{"compound": "AgAl₆", "space_group": "R3̄m", "system": "Pb-on-Ag substitution, substitution level 1/4", "method": "r2SCAN", "substitution energy [eV]": 1.6}
{"compound": "Ta₂Pt₉Al", "space_group": "P4/mmm", "system": "Ti-on-Ta substitution, substitution level 1/4", "method": "AM05", "remark": "doubtful: it includes the strain energy of another functional's geometry", "substitution energy [eV]": -1.3}
{"compound": "Ag₂SnSe₂Te", "space_group": "Cm", "system": "Bi-on-Te substitution, substitution level 1/6", "method": "AM05", "remark": "doubtful: it includes the strain energy of another functional's geometry", "substitution energy [eV]": 0.7}
{"compound": "TiCu₂Al", "space_group": "Fm3̄m", "system": "Mn-on-Al substitution, substitution level 1/8", "method": "TM", "remark": "doubtful: it includes the strain energy of another functional's geometry", "substitution energy [eV]": 1.3}
{"compound": "HfCuSn", "space_group": "I4/mmm", "system": "Bi-on-Sn substitution, substitution level 1/10", "method": "LDA", "remark": "doubtful: it includes the strain energy of another functional's geometry", "substitution energy [eV]": 0.8}
{"compound": "V₅Mn₆Ga", "space_group": "C2/m", "system": "Ta-on-vanadium substitution (site 2 of 3), substitution level 1/10", "method": "MACE-MPA-0 (machine-learned potential)", "substitution energy [eV]": 0.5}
{"compound": "HfZr₂TiTe₈", "space_group": "P2/m", "system": "Sb-on-Te substitution (next to 1 Ti and 2 Zr), substitution level 1/16", "method": "r²SCAN+D3(BJ)", "substitution energy [eV]": 1.3}
{"compound": "Mg₂Cd₃Se₅", "space_group": "Cm", "system": "Bi-on-Se substitution (site 1 of 5), substitution level 1/15", "method": "r²SCAN+D3(BJ)", "remark": "doubtful: it includes the strain energy of another functional's geometry", "substitution energy [eV]": 3.2}
{"compound": "strontium pyrotantalate", "space_group": "Cmcm", "system": "K-on-Sr substitution (12-fold site), substitution level 1/8", "method": "rev-vdW-DF2", "remark": "doubtful: it includes the strain energy of another functional's geometry", "substitution energy [eV]": 4.4}
{"compound": "NiAs-type aluminum arsenide", "system": "Ga-on-Al substitution, substitution level 1/24", "method": "PBEsol", "substitution energy [eV]": 0.6}
{"compound": "SrMnP", "space_group": "P4/nmm", "system": "Cr-on-Mn substitution, substitution level 1/8", "method": "r²SCAN+rVV10", "substitution energy [eV]": 0.2}
{"compound": "MgV2O6", "space_group": "C2/c", "system": "Cu substituting for Mg, 1 in 4", "method": "PBEsol", "substitution energy [eV]": 5.2}
{"compound": "Ba₄Mg₃Zn", "space_group": "P4/mmm", "system": "In-on-Zn substitution, substitution level 1/4", "method": "HSE06", "remark": "doubtful", "substitution energy [eV]": -0.7}
{"compound": "delta-strontium metasilicate", "system": "Se-on-O substitution (site 7 of 9), substitution level 1/18", "method": "HSE06", "remark": "doubtful: it includes the strain energy of another functional's geometry", "substitution energy [eV]": 4.6}
{"compound": "Pd2AgS3", "space_group": "P-3m1", "system": "Te substituting for S, 1 in 18", "method": "PET-MAD-S 1.6 (machine-learned potential)", "substitution energy [eV]": 0.3}
{"compound": "stannite CZTS", "system": "Mo-on-Zn substitution, substitution level 1/5", "method": "r2SCAN", "substitution energy [eV]": 2.3}
{"compound": "ZrCuGa", "space_group": "F4̄3m", "system": "Ti-on-Zr substitution, substitution level 1/8", "method": "PET-OMAD-S (machine-learned potential)", "substitution energy [eV]": 0.6}
{"compound": "stannite Cu₂CdSnTe₄", "system": "Zn-on-Cd substitution, substitution level 1/4", "method": "r²SCAN+SOC", "substitution energy [eV]": 0.0}
{"compound": "In₃P₂As", "space_group": "P1", "system": "Si-on-P substitution (site 1 of 3), substitution level 1/12", "method": "SevenNet-0 (machine-learned potential)", "substitution energy [eV]": 1.0}
{"compound": "Ba3SrNb2O9", "space_group": "P-3m1", "system": "Au substituting for Nb, 1 in 4", "method": "r²SCAN+rVV10", "remark": "doubtful: it includes the strain energy of another functional's geometry", "substitution energy [eV]": 10.8}
{"compound": "Ca₃Cu₂Mn₂As₄", "space_group": "P3̄m1", "system": "Bi-on-As substitution (3-fold site), substitution level 1/12", "method": "r2SCAN", "substitution energy [eV]": 1.4}
{"compound": "barium iron niobate", "space_group": "P4/mmm", "system": "Ta-on-Nb substitution, substitution level 1/4", "method": "HSE06", "remark": "not the ground state; doubtful: it includes the strain energy of another functional's geometry", "substitution energy [eV]": -0.6}
{"compound": "TaSi₄C₅", "space_group": "P3m1", "system": "Bi-on-Ta substitution, substitution level 1/4", "method": "r2SCAN", "substitution energy [eV]": 4.5}
{"compound": "TiNi₂Te₃", "space_group": "P2₁/m", "system": "Hf-on-Ti substitution, substitution level 1/4", "method": "SevenNet-l3i5 (machine-learned potential)", "remark": "doubtful: it includes the strain energy of another functional's geometry", "substitution energy [eV]": -0.2}